| compound | system | functional | remark | result |
|---|---|---|---|---|
| Ru(0001) (clean surface) | (3-aminopropyl)triethoxysilane adsorbed, 1.01 nm² slab cell, gas phase at 10 Pa | transition-state theory on optB88-vdW//r²SCAN+rVV10 | not checked against measurements; crowded by its periodic images | base-10 logarithm of the equilibrium fractional coverage of the intact adsorbate at 250 °C, without reactions 0.0 |
| amorphous SiO₂ with 4.1×10¹⁴ OH/cm² | tricarbonyl(cycloheptatriene)molybdenum adsorbed on a full inhibitor layer of (dimethylamino)trimethylsilane (bound by SiMe3(NMe2) + H* → SiC3H9* + C2H7N; 2.8 per nm²), less one molecule per cell,, 1.45 nm² slab cell, gas phase at 10 Pa | transition-state theory on ωB97M-V//r²SCAN+rVV10 | not checked against measurements; one patch of a glass that a learned potential made; the slab has a lower form; with estimated vibrations | base-10 logarithm of the equilibrium fractional coverage of the intact adsorbate at 250 °C, without reactions -7.0 |
| a-Si₃N₄ with an areal density of 4.3 per nm² for NH₂ and 4.3 per nm² for NH | Mo(CO)6 adsorbed on a full inhibitor layer of butanal (bound by butanal → C4H8O*; 0.9 per nm²), 1.16 nm² slab cell, gas phase at 10 Pa | transition-state theory on HSE06-D3(BJ)//r²SCAN+rVV10 | not checked against measurements; one patch of a glass that a learned potential made; the slab has a lower form; with estimated vibrations | base-10 logarithm of the equilibrium fractional coverage of the intact adsorbate at 250 °C, without reactions -6.7 |
| amorphous Al₂O₃ with 7.2×10¹⁴ OH/cm² | Mo(CO)6 adsorbed on a full inhibitor layer of benzenethiol (bound by PhSH + OH* → C6H5S* + H2O; 2.7 per nm²), less one molecule per cell,, 1.11 nm² slab cell, gas phase at 10 Pa | transition-state theory on ωB97M-V//r²SCAN+rVV10 | not checked against measurements; a better pose may have been missed; one patch of a glass that a learned potential made; the slab has a lower form; with estimated vibrations | base-10 logarithm of the equilibrium fractional coverage of the intact adsorbate at 250 °C, without reactions -6.9 |
| Cu(111) (clean surface) | MoCl5 adsorbed on a full inhibitor layer of butanethiol (bound by BuSH → C4H9S* + ½ H2; 6.1 per nm²), less one molecule per cell,, 1.48 nm² slab cell, gas phase at 10 Pa | transition-state theory on rev-vdW-DF2//r²SCAN+rVV10 | not checked against measurements; each molecule is taken to wait as the bound ion; it binds more strongly between the inhibitors; the adsorbed precursor is ionized, so this holds only at about one per cell; with estimated vibrations | base-10 logarithm of the equilibrium fractional coverage of the intact adsorbate at 400 °C, without reactions -3.5 |
| bare W(110) | HfCl4 adsorbed on a full inhibitor layer of HCOOH (bound by HCOOH → CHO2* + ½ H2; 7.4 per nm²), less one molecule per cell,, 1.48 nm² cell, gas at 10 Pa | transition-state theory on optB88-vdW//r²SCAN+rVV10 | not checked against measurements; with estimated vibrations | base-10 logarithm of the equilibrium fractional coverage of the intact adsorbate at 250 °C, without reactions 0.0 |
| amorphous HfO₂ with 6.7×10¹⁴ OH/cm² | HfI4 adsorbed on a full inhibitor layer of aniline (bound by aniline + OH* → C6H6N* + H2O; 4.2 per nm²), less one molecule per cell,, 1.19 nm² slab cell, gas phase at 10 Pa | transition-state theory on r²SCAN+rVV10 | not checked against measurements; one patch of a glass that a learned potential made; with estimated vibrations | base-10 logarithm of the equilibrium fractional coverage of the intact adsorbate at 250 °C, without reactions -8.3 |
| bare Mo(110) | MoO2Cl2 adsorbed on a full inhibitor layer of benzotriazole (bound by benzotriazole → C6H5N3*; 2.0 per nm²), 1.54 nm² cell, gas at 10 Pa | transition-state theory on rev-vdW-DF2//r²SCAN+rVV10 | not checked against measurements; with estimated vibrations | base-10 logarithm of the equilibrium fractional coverage of the intact adsorbate at 400 °C, without reactions 0.0 |